Computed values

Crystal  Space group  Case  measured  Method  Remark  Result
PtSnO$_{4}$  I4$_{1}$md  (110) surface plane, 11.6 Å film  -  HSE06 hybrid DFT  -  calculated smallest valence-to-conduction band gap at the same k-point 1.831 eV
α-UNa$_{2}$O$_{4}$  -  point defect $\mathrm{N_{O}}$ (5-fold site), 12.5% N  -  TASK  -  maximum spin magnetic moment on a single atom 0.466 μB
AgScY$_{2}$  P4/mmm  point defect $\mathrm{Ta_{Sc}}$, 1 in 8  -  r2SCAN meta-GGA  -  electronic DOS in a window of about ±0.4 eV centered on the Fermi energy 1.255 states/eV per atom
Ag3BiSe4  Pmn21  As substituting for Se (site 1 of 3), 1 in 16  -  r2SCAN meta-GGA  -  electronic DOS in a window of about ±0.4 eV centered on the Fermi energy 0.548 states/eV per atom
corundum-type In$_{2}$S$_{3}$  -  (10$\bar{1}$0) surface plane, 5.7 Å film  bulk In2S3 (β, I41/amd): smallest direct gap = 2.03 eV (300 K, optical)  r2SCAN meta-GGA  -  calculated smallest valence-to-conduction band gap at the same k-point 2.312 eV
SnLi$_{2}$K$_{2}$Te$_{4}$  -  film with its surfaces parallel to the (110) planes, about 9 Å thick (on the ordered crystal's own axes), with S for the outermost Te  -  HSE06 hybrid DFT  -  electron affinity χ 3.5 eV
InCu$_{3}$Au  C2/c  point defect $\mathrm{Pb_{In}}$, 1 in 6  -  HSE06 hybrid DFT  doubtful: it includes the strain energy of another functional's geometry  ΔE$_{sub}$ 0.9 eV
CuSr$_{2}$  C2/m  (010) surface plane, 6.4 Å film  -  r²SCAN+D3(BJ)-ATM  -  E$_{surf}$ 0.6 J/m2
AuCoF6  P-1  sheet, 1 layer  -  rVV10  -  valence band maximum below the vacuum level 8.2 eV
Ca$_{2}$Cs$_{2}$PAs  P4mm  point defect $\mathrm{Bi_{P}}$, 25% Bi  -  HSE06 hybrid DFT  -  calculated largest spacing between adjacent energy levels near the Fermi level 2.065 eV; calculated HOMO-LUMO gap 2.065 eV
ZrSe2  Pca21  -  -  PET-OMat-S (machine-learned potential)  -  E$_{form}$ -1.2 eV/atom
Cu$_{4}$PtIr$_{3}$  C2/m  point defect $\mathrm{Ag_{Ir}}$ (next to 8 Cu, 2 Ir and 2 Pt), 8.33% Ag  -  r2SCAN meta-GGA  -  electronic DOS in a window of about ±0.4 eV centered on the Fermi energy 0.967 states/eV per atom
La3Au3Zn8  P-1  neutral Au interstitial, 28-atom cell  -  DFT (PBEsol)  -  electronic DOS in a window of about ±0.4 eV centered on the Fermi energy 0.492 states/eV per atom
Sc5Ga3  C2/m  Al substituting for Ga (site 2 of 2), 1 in 12  -  PET-OMat-S (machine-learned potential)  -  ΔE$_{sub}$ 0.6 eV
Hg$_{2}$Cd$_{3}$S$_{3}$Se$_{2}$  C2  -  -  PET-MAD-S 1.6 (machine-learned potential)  -  Hill shear modulus 13.97 GPa; polycrystalline Young's modulus (Hill) 38.53 GPa; Poisson's ratio (Hill) 0.379; polycrystalline P-wave velocity 3.427 km s⁻¹; v$_{t}$ (polycrystal) 1.514 km s⁻¹; Debye temperature (elastic) 169.5 K
Ir$_{3}$Ta  R$\bar{3}$m  (0001) surface plane, 11.1 Å film  -  MS1  -  electronic DOS in a window of about ±0.2 eV centered on the Fermi energy 0.683 states/eV per atom
Sr$_{3}$BaS$_{4}$  P4/mmm  neutral point defect $\mathrm{v_{Sr}}$ (site 2 of 2), 32-atom cell  -  RS-DDH  -  calculated HOMO-LUMO gap 0.000 eV; total spin moment per cell 2 μB; maximum spin magnetic moment on a single atom 0.457 μB
NbO  Pm$\bar{3}$m  point defect $\mathrm{Li_{Nb}}$, 16.7% Li  -  HSE06 hybrid DFT  -  electronic DOS in a window of about ±0.4 eV centered on the Fermi energy 0.305 states/eV per atom
half-Heusler PtTiGe  F$\bar{4}$3m  -  -  r2SCAN meta-GGA  -  average volume per atom 18 Å3/atom
Cs3CoCl5  I4/mcm  -  ordered moment = 3.2 μB (tetragonal, for Co, neutron diffraction)  HSE06 hybrid DFT  -  calculated largest spacing between adjacent energy levels near the Fermi level 4.660 eV; calculated HOMO-LUMO gap 4.660 eV; maximum spin magnetic moment on a single atom 2.631 μB
Mg2Cd2ZnS5  Imm2  (100) surface, 8.0 Å film  -  HSE12s+SOC  -  calculated energy band gap 3.3 eV
Sn$_{2}$Pb$_{6}$Se$_{2}$AsTe$_{5}$  Cm  close pair  -  DFT (PBEsol)  doubtful: the cell, or its vacuum, may be too small for this result  binding energy E$_{b}$ of the defect pair (negative for attraction) -0.074 eV
Ti4RuCoCu2  P4mm  -  -  HSE06 hybrid DFT  -  net magnetization 0.2 μB/atom
AlGa$_{2}$In$_{2}$N$_{5}$  Cm  neutral point defect $\mathrm{N_{i}}$, 30-atom cell, from the pure elements  -  DFT (PBEsol)  -  E$_{f}$ 3.6 eV
TiCaGe$_{2}$O$_{7}$  C2  point defect $\mathrm{N_{O}}$ (site 2 of 4), 1 in 21  -  DD-r²SCANH  -  calculated largest spacing between adjacent energy levels near the Fermi level 4.655 eV; calculated HOMO-LUMO gap 4.655 eV; total spin moment per cell 1 μB; maximum spin magnetic moment on a single atom 0.688 μB
Rh$_{5}$Hf$_{4}$Sc  P4/mmm  -  -  OFR2  -  calculated energy band gap 0.0 eV
Zn$_{5}$Hg$_{2}$MgS$_{8}$  P3m1  neutral point defect $\mathrm{v_{S}}$ (site 8 of 8), 48-atom cell, from the pure elements  -  PET-MAD-S 1.6+D3(BJ) (machine-learned potential)  -  E$_{f}$ 4.3 eV
Sr$_{2}$N$_{2}$Cl  C2/c  (010) surface plane, 8.1 Å film  -  r2SCAN meta-GGA  -  valence band maximum below the vacuum level 1.7 eV
K$_{2}$TeI$_{2}$Br$_{2}$  Fmmm  -  -  HSE06 hybrid DFT  -  mean nearest-neighbour (NN) separation for bromine 2.758 Å
WTa$_{5}$  P4/mmm  -  -  DFT (PBEsol)  -  electronic DOS in a window of about ±0.2 eV centered on the Fermi energy 1.094 states/eV per atom
Sn$_{3}$Yb$_{5}$  I4/mcm  neutral point defect $\mathrm{C_{i}}$, 32-atom cell  -  DFT (PBEsol)  doubtful: it relaxed to a cell whose proportions differ from the given one's by over 8%  electronic DOS in a window of about ±0.4 eV centered on the Fermi energy 7.772 states/eV per atom
Pb2CdO2I2  C2/m  sheet, 1 layer  -  DFT-LDA  doubtful: it includes the strain energy of another functional's geometry  E$_{form}$ -1.2 eV/atom